Simulation summary

dissociation of BrCl⁻ into Br and Cl⁻ in the gas phase by ωB97M-V//ωB97X-D3(BJ) (remark: not checked against measurements) -> dissociation energy (T = 0 K) 1.11 eV
the gas-phase dissociation AlHI⁻ → AlI⁻ + H by ωB97M-V//ωB97X-D3(BJ) (remark: not checked against measurements) -> dissociation energy (T = 0 K) 3.01 eV